First-principles data

With DFT (PBEsol), we obtain for an ordered alloy formed by replacing 1 out of every 6 Al atoms with B in aluminum nitride (P6_3mc, hexagonal) (wurtzite phase, neutral Al5BN6 cell with P31m symmetry, sheared on the (10-10) plane in the [-12-10] direction, all other stresses relaxed to zero) a true shear stress (at 1.4% shear strain) of 1.89 GPa, a true shear stress (at 3.5% shear strain) of 4.69 GPa, a true shear stress (at 7% shear strain) of 9.05 GPa, a true shear stress (at 10.5% shear strain) of 12.8 GPa, a true shear stress (at 14% shear strain) of 15.8 GPa and a true shear stress (at 17.5% shear strain) of 17.8 GPa.
Calculations on Mo (Im-3m) (in shear on (110) along [1-10], other stresses relaxed) with RPBE yield a true shear stress (at 1.4% shear strain) of 2.06 GPa, a true shear stress (at 3.5% shear strain) of 5.15 GPa, a true shear stress (at 7% shear strain) of 9.96 GPa, a true shear stress (at 10.5% shear strain) of 14.0 GPa, a true shear stress (at 14% shear strain) of 16.6 GPa and a true shear stress (at 15.9% shear strain) of 17.0 GPa.
Calculations on zirconium diboride (P6/mmm, hexagonal) (AlB2 prototype, fully relaxed shear in the (0001)[2-1-10] slip system) with RPBE yield a true shear stress (at 1.4% shear strain) of 3.38 GPa, a true shear stress (at 3.5% shear strain) of 8.38 GPa, a true shear stress (at 7% shear strain) of 16.3 GPa, a true shear stress (at 10.5% shear strain) of 23.5 GPa, a true shear stress (at 14% shear strain) of 29.4 GPa and a true shear stress (at 17.5% shear strain) of 34.2 GPa.
With RPBE, we obtain for zinc oxide (P6_3mc, hexagonal) (hexagonal wurtzite, shear plane (10-10), shear direction [0001], cell otherwise free to deform) a true shear stress (at 21% shear strain) of 7.75 GPa, a true shear stress (at 24.5% shear strain) of 8.97 GPa and a true shear stress (at 28% shear strain) of 10.1 GPa.
Calculations on an ordered alloy formed by replacing 1 out of every 4 Ga atoms with Al in gallium arsenide (F-43m, cubic) (electrically neutral P-43m cell of Ga3AlAs4, shear loading along [11-2] on (111), fully relaxed apart from the imposed shear) with DFT (r2SCAN) yield a true shear stress (at 42% shear strain) of 6.39 GPa, a true shear stress (at 45.5% shear strain) of 6.28 GPa and a true shear stress (at 49% shear strain) of 5.81 GPa.
Calculations on gold (Fm-3m, cubic) (under (110)[1-10] shear, all other stress components relaxed) with DFT (r2SCAN) (remark: so low a stress is rough, and there may be a later peak) yield a true shear stress (at 17.5% shear strain) of 0.76 GPa, a true shear stress (at 21% shear strain) of 0.69 GPa and a true shear stress (at 24.5% shear strain) of 0.54 GPa.
With DFT (r2SCAN), we obtain for NiAl (Pm-3m) (in shear on (123) along [11-1], other stresses relaxed) a true shear stress (at 21% shear strain) of 11.1 GPa, a true shear stress (at 24.5% shear strain) of 11.9 GPa, a true shear stress (at 27% shear strain) of 12.2 GPa, a true shear stress (at 28% shear strain) of 12.1 GPa, a true shear stress (at 29.8% shear strain) of 11.9 GPa and a true shear stress (at 31.5% shear strain) of 11.2 GPa.
With DFT (PBEsol), we obtain for ruthenium aluminide (Pm-3m, cubic) (under (112)[11-1] shear, all other stress components relaxed) (remark: past the first instability in r2SCAN) a true shear stress (at 21% shear strain) of 19.4 GPa, a true shear stress (at 24.5% shear strain) of 20.5 GPa, a true shear stress (at 28% shear strain) of 20.7 GPa and a true shear stress (at 31.5% shear strain) of 19.9 GPa.
With DFT (r2SCAN), we obtain for aluminum arsenide (F-43m, cubic) (under (111)[11-2] shear, all other stress components relaxed) a true shear stress (at 1.4% shear strain) of 0.50 GPa, a true shear stress (at 3.5% shear strain) of 1.20 GPa, a true shear stress (at 7% shear strain) of 2.25 GPa, a true shear stress (at 10.5% shear strain) of 3.15 GPa, a true shear stress (at 14% shear strain) of 3.92 GPa and a true shear stress (at 17.5% shear strain) of 4.56 GPa.
With DFT (PBEsol), we obtain for titanium (P6_3/mmc, hexagonal) (under (0001)[1-100] shear, all other stress components relaxed) (remark: in r2SCAN the structure is unstable, or nearly so, even before it's strained; sensitive to the electronic smearing) a true shear stress (at 19.2% shear strain) of 5.18 GPa and a true shear stress (at 21% shear strain) of 3.97 GPa.
With DFT (r2SCAN), we obtain for boron nitride (F-43m, cubic) (under (111)[-1-12] shear, all other stress components relaxed) a true shear stress (at 21% shear strain) of 82.9 GPa, a true shear stress (at 23.2% shear strain) of 88.7 GPa, a true shear stress (at 24% shear strain) of 89.8 GPa, a true shear stress (at 24.5% shear strain) of 90.2 GPa and a true shear stress (at 24.9% shear strain) of 87.2 GPa.
Calculations on La2O3 (P-3m1) (A-type structure, in shear on (11-20) along [0001], other stresses relaxed) with DFT (PBEsol) (remark: the indices depend on the axes' setting, which may be turned 180° about c from the usual one) yield a true shear stress (at 21% shear strain) of 5.78 GPa, a true shear stress (at 24.5% shear strain) of 5.82 GPa, a true shear stress (at 28% shear strain) of 5.89 GPa, a true shear stress (at 31.5% shear strain) of 5.97 GPa, a true shear stress (at 35% shear strain) of 5.99 GPa and a true shear stress (at 36.8% shear strain) of 5.97 GPa.
With DFT (r2SCAN), we obtain for copper (Fm-3m, cubic) (under (110)[001] shear, all other stress components relaxed) (remark: past the first instability in r2SCAN) a true shear stress (at 21% shear strain) of 15.3 GPa, a true shear stress (at 24.5% shear strain) of 16.3 GPa, a true shear stress (at 26.4% shear strain) of 16.4 GPa, a true shear stress (at 28% shear strain) of 16.2 GPa, a true shear stress (at 29.8% shear strain) of 15.8 GPa and a true shear stress (at 31.5% shear strain) of 15.1 GPa.
Calculations on indium phosphide (F-43m, cubic) (under (001)[110] shear, all other stress components relaxed) with DFT (r2SCAN) yield a true shear stress (at 1.4% shear strain) of 0.64 GPa, a true shear stress (at 3.5% shear strain) of 1.60 GPa, a true shear stress (at 7% shear strain) of 3.16 GPa, a true shear stress (at 10.5% shear strain) of 4.66 GPa, a true shear stress (at 14% shear strain) of 6.04 GPa and a true shear stress (at 17.5% shear strain) of 7.27 GPa.
With DFT (PBEsol), we obtain for CeO2 (Fm-3m) (fluorite-type structure, in shear on (111) along [11-2], other stresses relaxed) a true shear stress (at 1.4% shear strain) of 1.27 GPa, a true shear stress (at 3.5% shear strain) of 3.10 GPa, a true shear stress (at 7% shear strain) of 5.99 GPa, a true shear stress (at 10.5% shear strain) of 8.60 GPa, a true shear stress (at 14% shear strain) of 10.9 GPa and a true shear stress (at 17.5% shear strain) of 12.9 GPa.
With RPBE, we obtain for aluminum oxide (R-3c, rhombohedral) (α-Al2O3 structure type, shear plane (0001), shear direction [1-100], other σij = 0) a true shear stress (at 1.4% shear strain) of 1.66 GPa, a true shear stress (at 3.5% shear strain) of 4.08 GPa, a true shear stress (at 7% shear strain) of 7.78 GPa, a true shear stress (at 10.5% shear strain) of 10.8 GPa, a true shear stress (at 14% shear strain) of 12.6 GPa and a true shear stress (at 16.3% shear strain) of 12.9 GPa.
Calculations on an ordered alloy formed by replacing 1 out of every 8 Si atoms with B in silicon (Fd-3m, cubic) (electrically neutral P-43m cell of Si7B, shear loading along [11-2] on (111), fully relaxed apart from the imposed shear) with RPBE yield a true shear stress (at 1.4% shear strain) of 0.50 GPa, a true shear stress (at 3.5% shear strain) of 1.22 GPa, a true shear stress (at 7% shear strain) of 2.59 GPa, a true shear stress (at 10.5% shear strain) of 4.03 GPa, a true shear stress (at 14% shear strain) of 5.43 GPa and a true shear stress (at 17.5% shear strain) of 6.60 GPa.
With DFT (r2SCAN), we obtain for Al (Fm-3m) (in shear on (111) along [-1-12], other stresses relaxed) a true shear stress (at 1.4% shear strain) of 0.58 GPa, a true shear stress (at 3.5% shear strain) of 1.47 GPa, a true shear stress (at 7% shear strain) of 2.97 GPa, a true shear stress (at 10.5% shear strain) of 4.48 GPa and a true shear stress (at 14% shear strain) of 5.70 GPa.
Calculations on STO (Pm-3m, cubic) (cubic perovskite structure, relaxed shear deformation along [001] on (110)) with DFT (r2SCAN) (remark: in r2SCAN the structure is unstable, or nearly so, even before it's strained) yield a true shear stress (at 21% shear strain) of 25.3 GPa, a true shear stress (at 24.5% shear strain) of 29.2 GPa, a true shear stress (at 28% shear strain) of 32.7 GPa, a true shear stress (at 31.5% shear strain) of 35.6 GPa, a true shear stress (at 35% shear strain) of 37.9 GPa and a true shear stress (at 38.5% shear strain) of 39.4 GPa.
Calculations on carbon (Fd-3m, cubic) (sheared along [11-2] on the (111) plane with hydrostatic pressure held at 4 GPa, remaining stresses relaxed, stress and strain referenced to the hydrostatically compressed crystal) with RPBE yield a true shear stress (at 1.4% shear strain) of 6.77 GPa, a true shear stress (at 3.5% shear strain) of 16.6 GPa, a true shear stress (at 7% shear strain) of 32.0 GPa, a true shear stress (at 10.5% shear strain) of 46.0 GPa, a true shear stress (at 14% shear strain) of 58.4 GPa and a true shear stress (at 17.5% shear strain) of 69.2 GPa.
With DFT (PBEsol), we obtain for gallium nitride (P6_3mc, hexagonal) (hexagonal wurtzite, shear plane (10-11), shear direction [-12-10], cell otherwise free to deform) a true shear stress (at 21% shear strain) of 18.5 GPa, a true shear stress (at 24.5% shear strain) of 20.4 GPa, a true shear stress (at 28% shear strain) of 21.9 GPa, a true shear stress (at 31.5% shear strain) of 22.3 GPa, a true shear stress (at 33.2% shear strain) of 21.9 GPa and a true shear stress (at 35% shear strain) of 20.4 GPa.
With RPBE, we obtain for tungsten disilicide (I4/mmm, tetragonal) (C11b phase, pure shear stress on the (001) plane in the [110] direction) a true shear stress (at 21% shear strain) of 31.6 GPa, a true shear stress (at 24.5% shear strain) of 33.6 GPa, a true shear stress (at 28% shear strain) of 34.1 GPa, a true shear stress (at 29.8% shear strain) of 33.4 GPa and a true shear stress (at 31.5% shear strain) of 32.4 GPa.
With DFT (r2SCAN), we obtain for cadmium telluride (F-43m, cubic) (under (111)[1-10] shear, all other stress components relaxed) a true shear stress (at 1.4% shear strain) of 0.15 GPa, a true shear stress (at 3.5% shear strain) of 0.37 GPa, a true shear stress (at 7% shear strain) of 0.71 GPa, a true shear stress (at 10.5% shear strain) of 1.03 GPa, a true shear stress (at 14% shear strain) of 1.32 GPa and a true shear stress (at 17.5% shear strain) of 1.55 GPa.
With DFT (PBEsol), we obtain for magnesium oxide (Fm-3m, cubic) (under (110)[001] shear, all other stress components relaxed) a true shear stress (at 21% shear strain) of 29.7 GPa, a true shear stress (at 24.5% shear strain) of 34.1 GPa and a true shear stress (at 28% shear strain) of 37.7 GPa.